1. cubic BAs (F-43m), C on As's site next to interstitial H, charge 0, C3v symmetry, atom: the defect's C, with 1 H and 3 B as neighbours: r²SCAN Einstein frequency along the stiffest axis (all other atoms fixed) 680 cm^-1, single-atom vibrational frequency along the axis of intermediate stiffness with all other atoms frozen 678 cm^-1, Einstein wavenumber along the softest principal axis (all other atoms fixed) 678 cm^-1
2. GaN, Li-B pair (Li_i–B_Ga), charge +1, Cs symmetry, atom: the defect's B, with 4 N and 1 Li as neighbours: r²SCAN Einstein frequency along the stiffest axis (all other atoms fixed) 754 cm^-1, single-atom vibrational frequency along the axis of intermediate stiffness with all other atoms frozen 575 cm^-1, Einstein wavenumber along the softest principal axis (all other atoms fixed) 504 cm^-1
3. AlN, P replacing Al (PAl), charge -2, Cs symmetry, atom: the defect's P, with 2 N and 2 Al as neighbours: HSE06 at r2SCAN's lattice Einstein frequency along the stiffest axis (all other atoms fixed) 407 cm^-1
4. 4H-SiC, vacancy-S pair (VSi–SC), 4H polytype, charge -2, Cs symmetry, atom: the defect's S, with 3 Si as neighbours: r²SCAN Einstein frequency along the stiffest axis (all other atoms fixed) 403 cm^-1, single-atom vibrational frequency along the axis of intermediate stiffness with all other atoms frozen 401 cm^-1, Einstein wavenumber along the softest principal axis (all other atoms fixed) 312 cm^-1
5. HfO2 (Pca21), N on O's site next to Ti on Hf's site, charge +3, at a 3-fold site of O, C1 symmetry, atom: the defect's N, with 2 O, 1 Ti and 1 Hf as neighbours: r²SCAN (remark: the structure may be metastable in r2SCAN) Einstein frequency along the stiffest axis (all other atoms fixed) 778 cm^-1, single-atom vibrational frequency along the axis of intermediate stiffness with all other atoms frozen 597 cm^-1, Einstein wavenumber along the softest principal axis (all other atoms fixed) 573 cm^-1
6. cubic diamond (C), Si-N pair (SiC–NC), charge -1, Cs symmetry, atom: the defect's Si, with 1 N and 3 C as neighbours: r²SCAN Einstein frequency along the stiffest axis (all other atoms fixed) 807 cm^-1, single-atom vibrational frequency along the axis of intermediate stiffness with all other atoms frozen 713 cm^-1, Einstein wavenumber along the softest principal axis (all other atoms fixed) 484 cm^-1
7. ZnO, Na-Cu pair (NaZn–CuZn), charge 0, Cs symmetry, atom: the defect's Na, with 4 O as neighbours: PBEsol at r2SCAN's lattice Einstein frequency along the stiffest axis (all other atoms fixed) 271 cm^-1
8. Si, Se-S pair (SeSi–SSi), charge +2, C3v symmetry, atom: the defect's S, with 3 Si as neighbours: RPBE at r2SCAN's lattice ω_E (stiffest axis, all other atoms clamped, 64-site cell, 1 k-point) 305 cm^-1